Computed values

Within r²SCAN+SOC, p-type carriers in BiAl2S4 (P4/nnc) is found to have a Seebeck coefficient at 900 K (doping 1e+18 per cm³) of 738 μV/K, a Seebeck coefficient at 900 K (doping 1e+19 per cm³) of 540 μV/K, a Seebeck coefficient at 900 K (doping 1e+20 per cm³) of 342 μV/K and a Seebeck coefficient at 900 K (doping 1e+21 per cm³) of 149 μV/K.
Electrons in WO3 (P4/nmm) was studied in r²SCAN+SOC (remark: The undoped crystal's own electrons and holes change the coefficient by 10 μV/K or more up to 10¹⁸ per cm³ at 900 K, and the second set's often at heavier doping and lower temperature too. Those values hang on the gap, and on giving electrons and holes the same relaxation time. r2SCAN usually makes a gap too narrow. HSE06 gives these bands a gap of 1.70 eV), where its Seebeck coefficient at 900 K (doping 1e+18 per cm³) equals -467 μV/K, its Seebeck coefficient at 900 K (doping 1e+19 per cm³) equals -403 μV/K, its Seebeck coefficient at 900 K (doping 1e+20 per cm³) equals -210 μV/K and its Seebeck coefficient at 900 K (doping 1e+21 per cm³) equals -46 μV/K.
P-type carriers in Ga2AlTe3 (C2/m) was studied in r²SCAN+SOC, where its Seebeck coefficient at 900 K (doping 1e+18 per cm³) equals 633 μV/K, its Seebeck coefficient at 900 K (doping 1e+19 per cm³) equals 435 μV/K, its Seebeck coefficient at 900 K (doping 1e+20 per cm³) equals 242 μV/K and its Seebeck coefficient at 900 K (doping 1e+21 per cm³) equals 86 μV/K.
Within HSE06+SOC, electrons as charge carriers in BaMg5Si3 (Cmcm) is found to have a Seebeck coefficient at 900 K (doping 1e+18 per cm³) of -8 μV/K, a Seebeck coefficient at 900 K (doping 1e+19 per cm³) of -24 μV/K, a Seebeck coefficient at 900 K (doping 1e+20 per cm³) of -129 μV/K and a Seebeck coefficient at 900 K (doping 1e+21 per cm³) of -79 μV/K.